DFT results

Cu<sub>3</sub>SbTe<sub>3</sub>S (Cm) by DFT-LDA (remark: doubtful: it includes the strain energy of another functional's geometry) → mixing energy relative to Cu<sub>3</sub>SbS<sub>4</sub> and Cu<sub>3</sub>SbTe<sub>4</sub> in the I-42m structure 12.01 meV/atom